compound & symmetry & case & method & remark & substitutional energy [eV] \\
\hline
HfTa$_3$C$_4$ & #139 & $\mathrm{Nb_{Ta}}$ defect (site 1 of 2), substitution level 1/12 & hybrid DFT (HSE06) & doubtful: it includes the strain energy of another functional's geometry & 0.1 \\
Y$_6$PAs$_5$ & #12 & $\mathrm{Sr_{Y}}$ defect (site 1 of 2), substitution level 1/18 & MACE-MPA-0 (machine-learned potential) & - & 1.5 \\
AuSn$_3$Sb$_2$ & #139 & $\mathrm{Mg_{Sn}}$ defect (next to 4 Au and 2 Sb), substitution level 1/15 & r2SCAN+SOC & doubtful: it includes the strain energy of another functional's geometry & -0.4 \\
HgZn2Te3 & Cc & In substituting for Zn (site 2 of 2), 1 in 12 & r2SCAN+SOC & doubtful: it includes the strain energy of another functional's geometry & 1.1 \\
orthorhombic tin(II) sulfide & #62 & $\mathrm{Se_{S}}$ defect, substitution level 1/16 & PET-MAD-S 1.6 (machine-learned potential) & - & 0.1 \\
chalcopyrite ZnGeP2 & I-42d & B substituting for Ge, 1 in 8 & DFT (r2SCAN) & - & 0.9 \\
Sc6CoAg2 & Amm2 & Zr substituting for Sc (site 2 of 4), 1 in 18 & DFT (PBEsol) & - & -0.1 \\
beta-Al2TiO5 & Cmcm & Zr substituting for Ti, 1 in 6 & r2SCAN+rVV10 & - & -0.4 \\
rock-salt SnSe & Fm-3m & Li substituting for Sn, 1 in 16 & DFT (PBEsol) & doubtful & -1.0 \\
Zn$_2$In$_2$S$_5$ & #160 & $\mathrm{Cd_{Zn}}$ defect (site 1 of 2), substitution level 1/8 & DFT (LDA) & doubtful: it includes the strain energy of another functional's geometry & 0.6 \\
AgInSbS4 & Imma & Br substituting for S (next to 1 Ag, 1 In and 2 Sb), 1 in 16 & PET-OMAD-S (machine-learned potential) & - & -0.6 \\
Pd2NiZn & Fm-3m & Au substituting for Pd, 1 in 16 & optB86b-vdW & doubtful: it includes the strain energy of another functional's geometry & 0.3 \\
Sr2ZnGa3Al4 & P-4m2 & Au substituting for Ga (4-fold site), 1 in 12 & PET-OMAD-S (machine-learned potential) & - & -0.8 \\
Sr$_2$Pd$_5$Au$_5$ & #47 & $\mathrm{Na_{Sr}}$ defect (next to 6 Au and 12 Pd), substitution level 1/4 & WC & doubtful: it includes the strain energy of another functional's geometry & 2.4 \\
wurtzite-derived magnesium germanium nitride & - & $\mathrm{Bi_{Ge}}$ defect, substitution level 1/8 & DFT (LDA) & doubtful: it includes the strain energy of another functional's geometry & 4.3 \\
Ba$_2$CdPoO$_6$ & #225 & $\mathrm{F_{O}}$ defect, substitution level 1/24 & DFT (PBEsol) & doubtful & -2.0 \\
Pd$_7$Sn & #225 & $\mathrm{Al_{Sn}}$ defect, substitution level 1/4 & MACE-MPA-0 (machine-learned potential) & - & -0.6 \\
PdNiSb & #216 & $\mathrm{Ge_{Sb}}$ defect, substitution level 1/8 & optB86b-vdW & doubtful: it includes the strain energy of another functional's geometry & 0.4 \\
MgPd$_{14}$Sb & #123 & $\mathrm{Pt_{Pd}}$ defect (site 1 of 5), substitution level 1/28 & BLYP & doubtful: it includes the strain energy of another functional's geometry & -0.1 \\
Ba$_2$Ga$_3$Al$_4$Ge & #115 & $\mathrm{Bi_{Ge}}$ defect, substitution level 1/4 & DFT (r2SCAN) & - & 0.6 \\
strontium tin oxide & #20 & $\mathrm{Cl_{O}}$ defect (site 1 of 4), substitution level 1/24 & hybrid DFT (HSE06) & doubtful: it includes the strain energy of another functional's geometry & 3.6 \\
NiHgF$_6$ & #148 & $\mathrm{Ga_{Hg}}$ defect, substitution level 1/4 & DFT (PBEsol) & - & -4.2 \\
SnSi$_5$ & #36 & $\mathrm{In_{Si}}$ defect (site 2 of 5), substitution level 1/30 & hybrid DFT (HSE06) & - & 1.0 \\
In4AlN2As3 & Cm & Cd substituting for In (next to 4 As), 1 in 12 & GAM & - & 0.5 \\
D0c Pt$_3$Al & - & $\mathrm{Ag_{Al}}$ defect, substitution level 1/8 & DFT (PBEsol) & - & 3.3 \\
NiAs-type SnCu & - & $\mathrm{Ga_{Sn}}$ defect, substitution level 1/16 & DFT (PBEsol) & - & 0.1 \\
C15 TiCr$_2$ & - & $\mathrm{Zr_{Cr}}$ defect, substitution level 1/16 & DFT (PBEsol) & - & 1.8 \\
Y$_4$PSe$_2$S & #10 & $\mathrm{Sb_{P}}$ defect, substitution level 1/4 & r2SCAN+D3(BJ) & - & 1.9 \\
lithium niobite & #194 & $\mathrm{Ca_{Li}}$ defect, substitution level 1/8 & MS2 & doubtful: it includes the strain energy of another functional's geometry & 1.8 \\
rock-salt SnTe & Fm-3m & Ru substituting for Sn, 1 in 16 & DFT (r2SCAN) & - & 1.8 \\
orthorhombic cadmium diphosphide & - & $\mathrm{Mg_{Cd}}$ defect, substitution level 1/8 & r2SCAN+rVV10 & - & -0.9 \\
CaPdZn$_2$Ge & #5 & $\mathrm{Al_{Zn}}$ defect (5-fold site), substitution level 1/10 & DFT (PBEsol) & - & -0.4 \\